Computed values

Calculations on CdAlSbS [R3m] (temperature: 300, mass of: S, mass: 79.0) with Boltzmann equation in r2SCAN+rVV10, with S's mass set to 79 yield an off-diagonal share of the phonon thermal conductivity at 300 K from r2SCAN Boltzmann transport with one atomic species assigned a different mass of 0.62 %, a relative weight of four-phonon processes in the scattering of heat-conducting phonons at 300 K after changing the mass of one atomic species (r2SCAN Boltzmann transport) of 16.6 %, a phonon mean free path at 50% cumulative lattice thermal conductivity at 300 K (BTE, r2SCAN, one element's mass changed) of 64.5 nm, a r2SCAN phonon thermal conductivity in the a direction at 300 K from Boltzmann transport theory with one element's mass artificially altered of 8.21 W m-1 K-1, a b-axis lattice thermal conductivity at 300 K (BTE, r2SCAN) with the atomic mass of one element changed of 8.21 W m-1 K-1 and a κ$_{ph}$ ∥ c (300 K, phonon BTE, DFT-r2SCAN, modified mass for one element) of 7.20 W m-1 K-1.

With Boltzmann equation in r2SCAN, with K's mass set to 4, we obtain for K$_3$Ta$_3$O$_6$(BO$_3$)$_2$ [P-62m] (temperature: 300, mass of: K, mass: 4.0) an off-diagonal share of the phonon thermal conductivity at 300 K from r2SCAN Boltzmann transport with one atomic species assigned a different mass of 23.00 %, a relative weight of four-phonon processes in the scattering of heat-conducting phonons at 300 K after changing the mass of one atomic species (r2SCAN Boltzmann transport) of 19.0 %, a phonon mean free path at 50% cumulative lattice thermal conductivity at 300 K (BTE, r2SCAN, one element's mass changed) of 10.2 nm, a r2SCAN phonon thermal conductivity in the a direction at 300 K from Boltzmann transport theory with one element's mass artificially altered of 1.45 W m-1 K-1, a b-axis lattice thermal conductivity at 300 K (BTE, r2SCAN) with the atomic mass of one element changed of 1.45 W m-1 K-1 and a κ$_{ph}$ ∥ c (300 K, phonon BTE, DFT-r2SCAN, modified mass for one element) of 5.53 W m-1 K-1.

With Boltzmann equation in r2SCAN+rVV10, with Sn's mass set to 72.6, we obtain for Sn(SO4)2 [C2/c] (temperature: 300, mass of: Sn, mass: 72.6) an off-diagonal share of the phonon thermal conductivity at 300 K from r2SCAN Boltzmann transport with one atomic species assigned a different mass of 16.22 %, a relative weight of four-phonon processes in the scattering of heat-conducting phonons at 300 K after changing the mass of one atomic species (r2SCAN Boltzmann transport) of 21.1 %, a phonon mean free path at 50% cumulative lattice thermal conductivity at 300 K (BTE, r2SCAN, one element's mass changed) of 10.4 nm, a r2SCAN phonon thermal conductivity in the a direction at 300 K from Boltzmann transport theory with one element's mass artificially altered of 1.85 W m-1 K-1, a b-axis lattice thermal conductivity at 300 K (BTE, r2SCAN) with the atomic mass of one element changed of 0.98 W m-1 K-1 and a κ$_{ph}$ ∥ c (300 K, phonon BTE, DFT-r2SCAN, modified mass for one element) of 3.31 W m-1 K-1.

With Boltzmann equation in r2SCAN, with Mg's mass set to 114.8, we obtain for magnesium orthotellurate (Mg$_3$TeO$_6$) [R-3] (temperature: 300, mass of: Mg, mass: 114.8) an off-diagonal share of the phonon thermal conductivity at 300 K from r2SCAN Boltzmann transport with one atomic species assigned a different mass of 6.18 %, a relative weight of four-phonon processes in the scattering of heat-conducting phonons at 300 K after changing the mass of one atomic species (r2SCAN Boltzmann transport) of 6.8 %, a phonon mean free path at 50% cumulative lattice thermal conductivity at 300 K (BTE, r2SCAN, one element's mass changed) of 66.5 nm, a r2SCAN phonon thermal conductivity in the a direction at 300 K from Boltzmann transport theory with one element's mass artificially altered of 6.69 W m-1 K-1, a b-axis lattice thermal conductivity at 300 K (BTE, r2SCAN) with the atomic mass of one element changed of 6.69 W m-1 K-1 and a κ$_{ph}$ ∥ c (300 K, phonon BTE, DFT-r2SCAN, modified mass for one element) of 6.11 W m-1 K-1.

Calculations on ScGaS$_3$ [Cmc2$_1$] (temperature: 300, mass of: Ga, mass: 114.8) with Boltzmann equation in r2SCAN+rVV10, with Ga's mass set to 114.8 yield an off-diagonal share of the phonon thermal conductivity at 300 K from r2SCAN Boltzmann transport with one atomic species assigned a different mass of 1.61 %, a relative weight of four-phonon processes in the scattering of heat-conducting phonons at 300 K after changing the mass of one atomic species (r2SCAN Boltzmann transport) of 6.9 %, a phonon mean free path at 50% cumulative lattice thermal conductivity at 300 K (BTE, r2SCAN, one element's mass changed) of 103.4 nm, a r2SCAN phonon thermal conductivity in the a direction at 300 K from Boltzmann transport theory with one element's mass artificially altered of 12.48 W m-1 K-1, a b-axis lattice thermal conductivity at 300 K (BTE, r2SCAN) with the atomic mass of one element changed of 1.54 W m-1 K-1 and a κ$_{ph}$ ∥ c (300 K, phonon BTE, DFT-r2SCAN, modified mass for one element) of 8.13 W m-1 K-1.

With Boltzmann equation in r2SCAN+D4, with Si's mass set to 72.6, we obtain for silicon monotelluride (SiTe) [Cmc2$_1$] (temperature: 300, mass of: Si, mass: 72.6) an off-diagonal share of the phonon thermal conductivity at 300 K from r2SCAN Boltzmann transport with one atomic species assigned a different mass of 0.26 %, a relative weight of four-phonon processes in the scattering of heat-conducting phonons at 300 K after changing the mass of one atomic species (r2SCAN Boltzmann transport) of 10.6 %, a phonon mean free path at 50% cumulative lattice thermal conductivity at 300 K (BTE, r2SCAN, one element's mass changed) of 41.2 nm, a r2SCAN phonon thermal conductivity in the a direction at 300 K from Boltzmann transport theory with one element's mass artificially altered of 12.61 W m-1 K-1, a b-axis lattice thermal conductivity at 300 K (BTE, r2SCAN) with the atomic mass of one element changed of 1.20 W m-1 K-1 and a κ$_{ph}$ ∥ c (300 K, phonon BTE, DFT-r2SCAN, modified mass for one element) of 12.65 W m-1 K-1.

With Boltzmann equation in r2SCAN, with Mg's mass set to 200.6, we obtain for ordered Mg$_{0.5}$Hg$_{0.5}$Te [I-42d] (temperature: 300, mass of: Mg, mass: 200.6) an off-diagonal share of the phonon thermal conductivity at 300 K from r2SCAN Boltzmann transport with one atomic species assigned a different mass of 7.20 %, a relative weight of four-phonon processes in the scattering of heat-conducting phonons at 300 K after changing the mass of one atomic species (r2SCAN Boltzmann transport) of 36.0 %, a phonon mean free path at 50% cumulative lattice thermal conductivity at 300 K (BTE, r2SCAN, one element's mass changed) of 37.0 nm, a r2SCAN phonon thermal conductivity in the a direction at 300 K from Boltzmann transport theory with one element's mass artificially altered of 1.13 W m-1 K-1, a b-axis lattice thermal conductivity at 300 K (BTE, r2SCAN) with the atomic mass of one element changed of 1.13 W m-1 K-1 and a κ$_{ph}$ ∥ c (300 K, phonon BTE, DFT-r2SCAN, modified mass for one element) of 1.17 W m-1 K-1.

With Boltzmann equation in r2SCAN+rVV10, with Ag's mass set to 197, we obtain for AgCuZnSiTe4 [I-4] (temperature: 300, mass of: Ag, mass: 197.0) an off-diagonal share of the phonon thermal conductivity at 300 K from r2SCAN Boltzmann transport with one atomic species assigned a different mass of 3.31 %, a relative weight of four-phonon processes in the scattering of heat-conducting phonons at 300 K after changing the mass of one atomic species (r2SCAN Boltzmann transport) of 15.0 %, a phonon mean free path at 50% cumulative lattice thermal conductivity at 300 K (BTE, r2SCAN, one element's mass changed) of 67.5 nm, a r2SCAN phonon thermal conductivity in the a direction at 300 K from Boltzmann transport theory with one element's mass artificially altered of 2.22 W m-1 K-1, a b-axis lattice thermal conductivity at 300 K (BTE, r2SCAN) with the atomic mass of one element changed of 2.22 W m-1 K-1 and a κ$_{ph}$ ∥ c (300 K, phonon BTE, DFT-r2SCAN, modified mass for one element) of 1.71 W m-1 K-1.

Calculations on stannite Cu2ZnSiTe4 [I-42m] (temperature: 300, mass of: Si, mass: 69.7) with Boltzmann equation in r2SCAN, with Si's mass set to 69.7 yield an off-diagonal share of the phonon thermal conductivity at 300 K from r2SCAN Boltzmann transport with one atomic species assigned a different mass of 1.00 %, a relative weight of four-phonon processes in the scattering of heat-conducting phonons at 300 K after changing the mass of one atomic species (r2SCAN Boltzmann transport) of 15.0 %, a phonon mean free path at 50% cumulative lattice thermal conductivity at 300 K (BTE, r2SCAN, one element's mass changed) of 161.3 nm, a r2SCAN phonon thermal conductivity in the a direction at 300 K from Boltzmann transport theory with one element's mass artificially altered of 9.57 W m-1 K-1, a b-axis lattice thermal conductivity at 300 K (BTE, r2SCAN) with the atomic mass of one element changed of 9.57 W m-1 K-1 and a κ$_{ph}$ ∥ c (300 K, phonon BTE, DFT-r2SCAN, modified mass for one element) of 7.93 W m-1 K-1.

With Boltzmann equation in r2SCAN, with In's mass set to 36, we obtain for hexagonal dysprosium indate (temperature: 300, mass of: In, mass: 36.0) an off-diagonal share of the phonon thermal conductivity at 300 K from r2SCAN Boltzmann transport with one atomic species assigned a different mass of 5.18 %, a relative weight of four-phonon processes in the scattering of heat-conducting phonons at 300 K after changing the mass of one atomic species (r2SCAN Boltzmann transport) of 3.7 %, a phonon mean free path at 50% cumulative lattice thermal conductivity at 300 K (BTE, r2SCAN, one element's mass changed) of 127.0 nm, a r2SCAN phonon thermal conductivity in the a direction at 300 K from Boltzmann transport theory with one element's mass artificially altered of 12.04 W m-1 K-1, a b-axis lattice thermal conductivity at 300 K (BTE, r2SCAN) with the atomic mass of one element changed of 12.04 W m-1 K-1 and a κ$_{ph}$ ∥ c (300 K, phonon BTE, DFT-r2SCAN, modified mass for one element) of 11.74 W m-1 K-1.

With Boltzmann equation in r2SCAN, with Be's mass set to 65.4, we obtain for Zn$_3$BeS$_4$ [I-42m] (temperature: 300, mass of: Be, mass: 65.4) an off-diagonal share of the phonon thermal conductivity at 300 K from r2SCAN Boltzmann transport with one atomic species assigned a different mass of 0.66 %, a relative weight of four-phonon processes in the scattering of heat-conducting phonons at 300 K after changing the mass of one atomic species (r2SCAN Boltzmann transport) of 11.8 %, a phonon mean free path at 50% cumulative lattice thermal conductivity at 300 K (BTE, r2SCAN, one element's mass changed) of 280.1 nm, a r2SCAN phonon thermal conductivity in the a direction at 300 K from Boltzmann transport theory with one element's mass artificially altered of 27.01 W m-1 K-1, a b-axis lattice thermal conductivity at 300 K (BTE, r2SCAN) with the atomic mass of one element changed of 27.01 W m-1 K-1 and a κ$_{ph}$ ∥ c (300 K, phonon BTE, DFT-r2SCAN, modified mass for one element) of 28.02 W m-1 K-1.

Calculations on chalcopyrite BeSnP$_2$ (temperature: 300, mass of: Be, mass: 112.4) with Boltzmann equation in r2SCAN, with Be's mass set to 112.4 yield an off-diagonal share of the phonon thermal conductivity at 300 K from r2SCAN Boltzmann transport with one atomic species assigned a different mass of 0.58 %, a relative weight of four-phonon processes in the scattering of heat-conducting phonons at 300 K after changing the mass of one atomic species (r2SCAN Boltzmann transport) of 19.7 %, a phonon mean free path at 50% cumulative lattice thermal conductivity at 300 K (BTE, r2SCAN, one element's mass changed) of 178.5 nm, a r2SCAN phonon thermal conductivity in the a direction at 300 K from Boltzmann transport theory with one element's mass artificially altered of 50.95 W m-1 K-1, a b-axis lattice thermal conductivity at 300 K (BTE, r2SCAN) with the atomic mass of one element changed of 50.95 W m-1 K-1 and a κ$_{ph}$ ∥ c (300 K, phonon BTE, DFT-r2SCAN, modified mass for one element) of 49.00 W m-1 K-1.

Calculations on chalcopyrite MgSnAs$_2$ (temperature: 300, grain: 20, mass of: As, mass: 121.8) with Boltzmann equation in r2SCAN+rVV10, with As's mass set to 121.8 yield an off-diagonal share of the phonon thermal conductivity at 300 K from r2SCAN Boltzmann transport with one atomic species assigned a different mass of 0.80 %, a relative weight of four-phonon processes in the scattering of heat-conducting phonons at 300 K after changing the mass of one atomic species (r2SCAN Boltzmann transport) of 12.9 %, a phonon mean free path at 50% cumulative lattice thermal conductivity at 300 K (BTE, r2SCAN, one element's mass changed) of 386.6 nm, a r2SCAN phonon thermal conductivity in the a direction at 300 K from Boltzmann transport theory with one element's mass artificially altered of 13.35 W m-1 K-1, a b-axis lattice thermal conductivity at 300 K (BTE, r2SCAN) with the atomic mass of one element changed of 13.35 W m-1 K-1 and a κ$_{ph}$ ∥ c (300 K, phonon BTE, DFT-r2SCAN, modified mass for one element) of 14.36 W m-1 K-1.

With Boltzmann equation in r2SCAN, with Zn's mass set to 24.3, we obtain for ZnTe [F-43m] (temperature: 300, mass of: Zn, mass: 24.3) an off-diagonal share of the phonon thermal conductivity at 300 K from r2SCAN Boltzmann transport with one atomic species assigned a different mass of 1.00 %, a relative weight of four-phonon processes in the scattering of heat-conducting phonons at 300 K after changing the mass of one atomic species (r2SCAN Boltzmann transport) of 25.0 %, a phonon mean free path at 50% cumulative lattice thermal conductivity at 300 K (BTE, r2SCAN, one element's mass changed) of 161.1 nm, a r2SCAN phonon thermal conductivity in the a direction at 300 K from Boltzmann transport theory with one element's mass artificially altered of 28.64 W m-1 K-1, a b-axis lattice thermal conductivity at 300 K (BTE, r2SCAN) with the atomic mass of one element changed of 28.64 W m-1 K-1 and a κ$_{ph}$ ∥ c (300 K, phonon BTE, DFT-r2SCAN, modified mass for one element) of 28.64 W m-1 K-1.

With Boltzmann equation in r2SCAN+rVV10, with Ga's mass set to 27, we obtain for CdGaSbS [R3m] (temperature: 300, mass of: Ga, mass: 27.0) an off-diagonal share of the phonon thermal conductivity at 300 K from r2SCAN Boltzmann transport with one atomic species assigned a different mass of 0.49 %, a relative weight of four-phonon processes in the scattering of heat-conducting phonons at 300 K after changing the mass of one atomic species (r2SCAN Boltzmann transport) of 18.9 %, a phonon mean free path at 50% cumulative lattice thermal conductivity at 300 K (BTE, r2SCAN, one element's mass changed) of 126.5 nm, a r2SCAN phonon thermal conductivity in the a direction at 300 K from Boltzmann transport theory with one element's mass artificially altered of 12.31 W m-1 K-1, a b-axis lattice thermal conductivity at 300 K (BTE, r2SCAN) with the atomic mass of one element changed of 12.31 W m-1 K-1 and a κ$_{ph}$ ∥ c (300 K, phonon BTE, DFT-r2SCAN, modified mass for one element) of 10.07 W m-1 K-1.

With Boltzmann equation in r2SCAN, with Ta's mass set to 51, we obtain for CuTaS$_3$ [Pnma] (temperature: 300, mass of: Ta, mass: 51.0) an off-diagonal share of the phonon thermal conductivity at 300 K from r2SCAN Boltzmann transport with one atomic species assigned a different mass of 1.60 %, a relative weight of four-phonon processes in the scattering of heat-conducting phonons at 300 K after changing the mass of one atomic species (r2SCAN Boltzmann transport) of 5.2 %, a phonon mean free path at 50% cumulative lattice thermal conductivity at 300 K (BTE, r2SCAN, one element's mass changed) of 95.9 nm, a r2SCAN phonon thermal conductivity in the a direction at 300 K from Boltzmann transport theory with one element's mass artificially altered of 4.42 W m-1 K-1, a b-axis lattice thermal conductivity at 300 K (BTE, r2SCAN) with the atomic mass of one element changed of 14.41 W m-1 K-1 and a κ$_{ph}$ ∥ c (300 K, phonon BTE, DFT-r2SCAN, modified mass for one element) of 4.57 W m-1 K-1.

With Boltzmann equation in r2SCAN, with Ga's mass set to 27, we obtain for gallium tantalate (GaTaO$_4$) [C2/m] (temperature: 300, mass of: Ga, mass: 27.0) an off-diagonal share of the phonon thermal conductivity at 300 K from r2SCAN Boltzmann transport with one atomic species assigned a different mass of 4.12 %, a relative weight of four-phonon processes in the scattering of heat-conducting phonons at 300 K after changing the mass of one atomic species (r2SCAN Boltzmann transport) of 6.4 %, a phonon mean free path at 50% cumulative lattice thermal conductivity at 300 K (BTE, r2SCAN, one element's mass changed) of 88.7 nm, a r2SCAN phonon thermal conductivity in the a direction at 300 K from Boltzmann transport theory with one element's mass artificially altered of 8.56 W m-1 K-1, a b-axis lattice thermal conductivity at 300 K (BTE, r2SCAN) with the atomic mass of one element changed of 13.65 W m-1 K-1 and a κ$_{ph}$ ∥ c (300 K, phonon BTE, DFT-r2SCAN, modified mass for one element) of 9.05 W m-1 K-1.

With Boltzmann equation in r2SCAN, with Al's mass set to 69.7, we obtain for chalcopyrite copper aluminum diselenide (temperature: 300, mass of: Al, mass: 69.7) an off-diagonal share of the phonon thermal conductivity at 300 K from r2SCAN Boltzmann transport with one atomic species assigned a different mass of 1.66 %, a relative weight of four-phonon processes in the scattering of heat-conducting phonons at 300 K after changing the mass of one atomic species (r2SCAN Boltzmann transport) of 16.7 %, a phonon mean free path at 50% cumulative lattice thermal conductivity at 300 K (BTE, r2SCAN, one element's mass changed) of 268.3 nm, a r2SCAN phonon thermal conductivity in the a direction at 300 K from Boltzmann transport theory with one element's mass artificially altered of 6.80 W m-1 K-1, a b-axis lattice thermal conductivity at 300 K (BTE, r2SCAN) with the atomic mass of one element changed of 6.80 W m-1 K-1 and a κ$_{ph}$ ∥ c (300 K, phonon BTE, DFT-r2SCAN, modified mass for one element) of 7.67 W m-1 K-1.

Calculations on wurtzite-derived magnesium germanium nitride (temperature: 300, mass of: Mg, mass: 72.6) with Boltzmann equation in r2SCAN, with Mg's mass set to 72.6 yield an off-diagonal share of the phonon thermal conductivity at 300 K from r2SCAN Boltzmann transport with one atomic species assigned a different mass of 0.41 %, a relative weight of four-phonon processes in the scattering of heat-conducting phonons at 300 K after changing the mass of one atomic species (r2SCAN Boltzmann transport) of 2.4 %, a phonon mean free path at 50% cumulative lattice thermal conductivity at 300 K (BTE, r2SCAN, one element's mass changed) of 325.6 nm, a r2SCAN phonon thermal conductivity in the a direction at 300 K from Boltzmann transport theory with one element's mass artificially altered of 50.10 W m-1 K-1, a b-axis lattice thermal conductivity at 300 K (BTE, r2SCAN) with the atomic mass of one element changed of 51.59 W m-1 K-1 and a κ$_{ph}$ ∥ c (300 K, phonon BTE, DFT-r2SCAN, modified mass for one element) of 53.19 W m-1 K-1.

Calculations on BaGaGe$_2$As$_3$ [Pnma] (temperature: 300, mass of: Ba, mass: 85.5) with Boltzmann equation in r2SCAN+rVV10, with Ba's mass set to 85.5 yield an off-diagonal share of the phonon thermal conductivity at 300 K from r2SCAN Boltzmann transport with one atomic species assigned a different mass of 4.00 %, a relative weight of four-phonon processes in the scattering of heat-conducting phonons at 300 K after changing the mass of one atomic species (r2SCAN Boltzmann transport) of 6.0 %, a phonon mean free path at 50% cumulative lattice thermal conductivity at 300 K (BTE, r2SCAN, one element's mass changed) of 30.2 nm, a r2SCAN phonon thermal conductivity in the a direction at 300 K from Boltzmann transport theory with one element's mass artificially altered of 2.26 W m-1 K-1, a b-axis lattice thermal conductivity at 300 K (BTE, r2SCAN) with the atomic mass of one element changed of 6.02 W m-1 K-1 and a κ$_{ph}$ ∥ c (300 K, phonon BTE, DFT-r2SCAN, modified mass for one element) of 1.12 W m-1 K-1.

With Boltzmann equation in r2SCAN, with Ca's mass set to 87.6, we obtain for double perovskite Ca$_2$ScSbO$_6$ (temperature: 300, mass of: Ca, mass: 87.6) an off-diagonal share of the phonon thermal conductivity at 300 K from r2SCAN Boltzmann transport with one atomic species assigned a different mass of 7.60 %, a relative weight of four-phonon processes in the scattering of heat-conducting phonons at 300 K after changing the mass of one atomic species (r2SCAN Boltzmann transport) of 7.9 %, a phonon mean free path at 50% cumulative lattice thermal conductivity at 300 K (BTE, r2SCAN, one element's mass changed) of 66.7 nm, a r2SCAN phonon thermal conductivity in the a direction at 300 K from Boltzmann transport theory with one element's mass artificially altered of 5.43 W m-1 K-1, a b-axis lattice thermal conductivity at 300 K (BTE, r2SCAN) with the atomic mass of one element changed of 5.47 W m-1 K-1 and a κ$_{ph}$ ∥ c (300 K, phonon BTE, DFT-r2SCAN, modified mass for one element) of 5.79 W m-1 K-1.

With Boltzmann equation in r2SCAN, with Mg's mass set to 97, we obtain for magnesium hafnate (MgHfO$_3$) [R3c] (temperature: 300, mass of: Mg, mass: 97.0) an off-diagonal share of the phonon thermal conductivity at 300 K from r2SCAN Boltzmann transport with one atomic species assigned a different mass of 2.89 %, a relative weight of four-phonon processes in the scattering of heat-conducting phonons at 300 K after changing the mass of one atomic species (r2SCAN Boltzmann transport) of 4.7 %, a phonon mean free path at 50% cumulative lattice thermal conductivity at 300 K (BTE, r2SCAN, one element's mass changed) of 117.5 nm, a r2SCAN phonon thermal conductivity in the a direction at 300 K from Boltzmann transport theory with one element's mass artificially altered of 10.13 W m-1 K-1, a b-axis lattice thermal conductivity at 300 K (BTE, r2SCAN) with the atomic mass of one element changed of 10.13 W m-1 K-1 and a κ$_{ph}$ ∥ c (300 K, phonon BTE, DFT-r2SCAN, modified mass for one element) of 11.41 W m-1 K-1.

With Boltzmann equation in r2SCAN, with Sn's mass set to 47.9, we obtain for SnLaSbO₆ [No. 149] (temperature: 300, mass of: Sn, mass: 47.9) an off-diagonal share of the phonon thermal conductivity at 300 K from r2SCAN Boltzmann transport with one atomic species assigned a different mass of 2.11 %, a relative weight of four-phonon processes in the scattering of heat-conducting phonons at 300 K after changing the mass of one atomic species (r2SCAN Boltzmann transport) of 4.0 %, a phonon mean free path at 50% cumulative lattice thermal conductivity at 300 K (BTE, r2SCAN, one element's mass changed) of 31.9 nm, a r2SCAN phonon thermal conductivity in the a direction at 300 K from Boltzmann transport theory with one element's mass artificially altered of 9.06 W m-1 K-1, a b-axis lattice thermal conductivity at 300 K (BTE, r2SCAN) with the atomic mass of one element changed of 9.06 W m-1 K-1 and a κ$_{ph}$ ∥ c (300 K, phonon BTE, DFT-r2SCAN, modified mass for one element) of 6.46 W m-1 K-1.

Calculations on Li2CN2 [I4/mmm] (temperature: 300, grain: 20, mass of: Li, mass: 20.0) with Boltzmann equation in r2SCAN, with Li's mass set to 20 yield an off-diagonal share of the phonon thermal conductivity at 300 K from r2SCAN Boltzmann transport with one atomic species assigned a different mass of 1.87 %, a relative weight of four-phonon processes in the scattering of heat-conducting phonons at 300 K after changing the mass of one atomic species (r2SCAN Boltzmann transport) of 33.8 %, a phonon mean free path at 50% cumulative lattice thermal conductivity at 300 K (BTE, r2SCAN, one element's mass changed) of 17.9 nm, a r2SCAN phonon thermal conductivity in the a direction at 300 K from Boltzmann transport theory with one element's mass artificially altered of 12.88 W m-1 K-1, a b-axis lattice thermal conductivity at 300 K (BTE, r2SCAN) with the atomic mass of one element changed of 12.88 W m-1 K-1 and a κ$_{ph}$ ∥ c (300 K, phonon BTE, DFT-r2SCAN, modified mass for one element) of 10.34 W m-1 K-1.

With Boltzmann equation in r2SCAN, with Ta's mass set to 32, we obtain for wolframite-type scandium tantalate (temperature: 300, mass of: Ta, mass: 32.0) an off-diagonal share of the phonon thermal conductivity at 300 K from r2SCAN Boltzmann transport with one atomic species assigned a different mass of 4.33 %, a relative weight of four-phonon processes in the scattering of heat-conducting phonons at 300 K after changing the mass of one atomic species (r2SCAN Boltzmann transport) of 3.7 %, a phonon mean free path at 50% cumulative lattice thermal conductivity at 300 K (BTE, r2SCAN, one element's mass changed) of 27.0 nm, a r2SCAN phonon thermal conductivity in the a direction at 300 K from Boltzmann transport theory with one element's mass artificially altered of 11.51 W m-1 K-1, a b-axis lattice thermal conductivity at 300 K (BTE, r2SCAN) with the atomic mass of one element changed of 8.72 W m-1 K-1 and a κ$_{ph}$ ∥ c (300 K, phonon BTE, DFT-r2SCAN, modified mass for one element) of 13.68 W m-1 K-1.

With Boltzmann equation in r2SCAN, with Pt's mass set to 73, we obtain for CaPtTeO6 [P312] (temperature: 300, mass of: Pt, mass: 73.0) an off-diagonal share of the phonon thermal conductivity at 300 K from r2SCAN Boltzmann transport with one atomic species assigned a different mass of 1.02 %, a relative weight of four-phonon processes in the scattering of heat-conducting phonons at 300 K after changing the mass of one atomic species (r2SCAN Boltzmann transport) of 4.3 %, a phonon mean free path at 50% cumulative lattice thermal conductivity at 300 K (BTE, r2SCAN, one element's mass changed) of 46.0 nm, a r2SCAN phonon thermal conductivity in the a direction at 300 K from Boltzmann transport theory with one element's mass artificially altered of 18.06 W m-1 K-1, a b-axis lattice thermal conductivity at 300 K (BTE, r2SCAN) with the atomic mass of one element changed of 18.06 W m-1 K-1 and a κ$_{ph}$ ∥ c (300 K, phonon BTE, DFT-r2SCAN, modified mass for one element) of 5.82 W m-1 K-1.

With Boltzmann equation in r2SCAN, with Ca's mass set to 207.2, we obtain for CaPbTe2 [P4/mmm] (temperature: 300, mass of: Ca, mass: 207.2) an off-diagonal share of the phonon thermal conductivity at 300 K from r2SCAN Boltzmann transport with one atomic species assigned a different mass of 4.83 %, a relative weight of four-phonon processes in the scattering of heat-conducting phonons at 300 K after changing the mass of one atomic species (r2SCAN Boltzmann transport) of 16.8 %, a phonon mean free path at 50% cumulative lattice thermal conductivity at 300 K (BTE, r2SCAN, one element's mass changed) of 8.4 nm, a r2SCAN phonon thermal conductivity in the a direction at 300 K from Boltzmann transport theory with one element's mass artificially altered of 2.01 W m-1 K-1, a b-axis lattice thermal conductivity at 300 K (BTE, r2SCAN) with the atomic mass of one element changed of 2.01 W m-1 K-1 and a κ$_{ph}$ ∥ c (300 K, phonon BTE, DFT-r2SCAN, modified mass for one element) of 2.23 W m-1 K-1.

Calculations on HfTiO4 [P21212] (temperature: 300, mass of: Ti, mass: 148.6) with Boltzmann equation in r2SCAN, with Ti's mass set to 148.6 yield an off-diagonal share of the phonon thermal conductivity at 300 K from r2SCAN Boltzmann transport with one atomic species assigned a different mass of 9.00 %, a relative weight of four-phonon processes in the scattering of heat-conducting phonons at 300 K after changing the mass of one atomic species (r2SCAN Boltzmann transport) of 10.0 %, a phonon mean free path at 50% cumulative lattice thermal conductivity at 300 K (BTE, r2SCAN, one element's mass changed) of 21.9 nm, a r2SCAN phonon thermal conductivity in the a direction at 300 K from Boltzmann transport theory with one element's mass artificially altered of 5.22 W m-1 K-1, a b-axis lattice thermal conductivity at 300 K (BTE, r2SCAN) with the atomic mass of one element changed of 5.56 W m-1 K-1 and a κ$_{ph}$ ∥ c (300 K, phonon BTE, DFT-r2SCAN, modified mass for one element) of 3.64 W m-1 K-1.

Calculations on AgInGeSe4 [I-4] (temperature: 300, mass of: Ag, mass: 300.0) with Boltzmann equation in r2SCAN, with Ag's mass set to 300 yield an off-diagonal share of the phonon thermal conductivity at 300 K from r2SCAN Boltzmann transport with one atomic species assigned a different mass of 4.50 %, a relative weight of four-phonon processes in the scattering of heat-conducting phonons at 300 K after changing the mass of one atomic species (r2SCAN Boltzmann transport) of 16.4 %, a phonon mean free path at 50% cumulative lattice thermal conductivity at 300 K (BTE, r2SCAN, one element's mass changed) of 72.0 nm, a r2SCAN phonon thermal conductivity in the a direction at 300 K from Boltzmann transport theory with one element's mass artificially altered of 1.27 W m-1 K-1, a b-axis lattice thermal conductivity at 300 K (BTE, r2SCAN) with the atomic mass of one element changed of 1.27 W m-1 K-1 and a κ$_{ph}$ ∥ c (300 K, phonon BTE, DFT-r2SCAN, modified mass for one element) of 1.21 W m-1 K-1.

With Boltzmann equation in r2SCAN, with Mg's mass set to 1, we obtain for MgB4 [Pnma] (temperature: 300, grain: 20, mass of: Mg, mass: 1.0) an off-diagonal share of the phonon thermal conductivity at 300 K from r2SCAN Boltzmann transport with one atomic species assigned a different mass of 0.56 %, a relative weight of four-phonon processes in the scattering of heat-conducting phonons at 300 K after changing the mass of one atomic species (r2SCAN Boltzmann transport) of 2.7 %, a phonon mean free path at 50% cumulative lattice thermal conductivity at 300 K (BTE, r2SCAN, one element's mass changed) of 158.0 nm, a r2SCAN phonon thermal conductivity in the a direction at 300 K from Boltzmann transport theory with one element's mass artificially altered of 60.50 W m-1 K-1, a b-axis lattice thermal conductivity at 300 K (BTE, r2SCAN) with the atomic mass of one element changed of 93.07 W m-1 K-1 and a κ$_{ph}$ ∥ c (300 K, phonon BTE, DFT-r2SCAN, modified mass for one element) of 63.81 W m-1 K-1.

Calculations on stannite-type Cu$_2$CdSiTe$_4$ (temperature: 300, mass of: Si, mass: 128.0) with Boltzmann equation in r2SCAN, with Si's mass set to 128 yield an off-diagonal share of the phonon thermal conductivity at 300 K from r2SCAN Boltzmann transport with one atomic species assigned a different mass of 1.80 %, a relative weight of four-phonon processes in the scattering of heat-conducting phonons at 300 K after changing the mass of one atomic species (r2SCAN Boltzmann transport) of 15.6 %, a phonon mean free path at 50% cumulative lattice thermal conductivity at 300 K (BTE, r2SCAN, one element's mass changed) of 110.4 nm, a r2SCAN phonon thermal conductivity in the a direction at 300 K from Boltzmann transport theory with one element's mass artificially altered of 5.20 W m-1 K-1, a b-axis lattice thermal conductivity at 300 K (BTE, r2SCAN) with the atomic mass of one element changed of 5.20 W m-1 K-1 and a κ$_{ph}$ ∥ c (300 K, phonon BTE, DFT-r2SCAN, modified mass for one element) of 4.31 W m-1 K-1.

With Boltzmann equation in r2SCAN, with S's mass set to 79, we obtain for CuZn2GaS4 [I-42m] (temperature: 300, grain: 20, mass of: S, mass: 79.0) an off-diagonal share of the phonon thermal conductivity at 300 K from r2SCAN Boltzmann transport with one atomic species assigned a different mass of 1.80 %, a relative weight of four-phonon processes in the scattering of heat-conducting phonons at 300 K after changing the mass of one atomic species (r2SCAN Boltzmann transport) of 10.7 %, a phonon mean free path at 50% cumulative lattice thermal conductivity at 300 K (BTE, r2SCAN, one element's mass changed) of 138.8 nm, a r2SCAN phonon thermal conductivity in the a direction at 300 K from Boltzmann transport theory with one element's mass artificially altered of 11.20 W m-1 K-1, a b-axis lattice thermal conductivity at 300 K (BTE, r2SCAN) with the atomic mass of one element changed of 11.20 W m-1 K-1 and a κ$_{ph}$ ∥ c (300 K, phonon BTE, DFT-r2SCAN, modified mass for one element) of 12.04 W m-1 K-1.